Computed values

DD-PBE0 + transition-state theory with r2SCAN prefactors predicts that an O vacancy in amorphous In-Ga-Zn oxide (In:Ga:Zn = 4:2:3) (remark: a learned potential made the glass; not checked against measurements) has an inter-sample standard deviation of the diffusivity activation energy, charge state +2, between 100 and 400 °C of 0.22 eV.